First-principles data

An I atom (bonded to 5 F) of gaseous iodine pentafluoride (IF5) (isolated gas-phase molecule) was studied in all-electron r2SCAN ΔSCF on r2SCAN+rVV10 geometries, where its ΔBE(I 3d5/2) vs. I bonded to H in HI(g) equals 6.08 eV.
An I atom (bonded to Si; accepting an H bond from N) of intact adsorbed SiH2I2 on Si(100)-(2×1) with every dimer capped by one NH2 and one H, the NH2 groups aligned on one side of the row (at a coverage of 0.85/nm²) was studied in PBEsol ΔSCF on r2SCAN+rVV10 geometries (remark: not checked against measurements; at best metastable, as a reacted form is lower), where its ΔBE(I 3d5/2) vs. I bonded to Si in SiH2I2(g) equals -3.57 eV.
Within PBEsol ΔSCF on r2SCAN+rVV10 geometries, an I atom (bonded to Si, and to Zr of the surface) of intact adsorbed SiH2I2 on clean m-ZrO2(-111) (at a coverage of 0.75/nm²) (remark: not checked against measurements; partly dissociated, with a bond stretched by over 18%; at best metastable, as a reacted form is lower) is found to have a ΔBE(I 3d5/2) vs. I bonded to Si in SiH2I2(g) of -1.60 eV.
An I atom (bonded to Si; one of 2 alike) of intact adsorbed SiI4 on hydroxylated (-111) surface of monoclinic HfO2 with 2.3 terminal and 2.3 bridging OH groups per nm² (at a coverage of 0.76/nm²) was studied in HSE06 ΔSCF on r2SCAN+rVV10 geometries (remark: not checked against measurements; partly dissociated, with a bond stretched by over 18%; at best metastable, as a reacted form is lower), where its ΔBE(I 3d5/2) vs. I bonded to Si in SiI4(g) equals -1.58 eV.